Simulation summary

DD-r²SCAN run on wurtzite ZnO (space group P63mc), Sn on Zn's site, net spin 0 μB at charge +2 and 1 μB at charge +1 (remark: from an extrapolated curve; such barriers missed their lab check, and real ones can be far lower) finished: classical electron capture barrier at charge +2 from the configuration coordinate diagram = 0.01 eV, nonradiative electron capture barrier in the Marcus approximation, charge state +2 before capture = 0.00 eV
r2SCAN meta-GGA run on alpha-quartz SiO2 (space group P3221), Hf on Si's site next to interstitial F, net spin 0 μB at charge +1 and 1 μB at charge 0, in a metastable form at charge +1 (remark: the same atoms are lower as another defect; one vibration describes it poorly; one charge would lose its carrier to a band; such barriers missed their lab check, and real ones can be far lower) finished: ΔEb for hole capture, q = 0 (classical, from potential energy curves along the configuration coordinate) = 0.90 eV